Calculated properties

We ran r2SCAN molecular dynamics on one impact of a neutral 25 eV Ar atom on α-cristobalite SiO2(101) with 4.9 F per nm² (incident along the normal, aimed at a point 0.1 Å from the highest Si atom, on a line that passes 0.72 Å from F 1.3 Å above the top and 0.10 Å from Si 0.1 Å below the top, slab at 0 K) (remark: one trajectory, not a mean) and found that its energy of the most energetic F recoil in the target is 11.95 eV.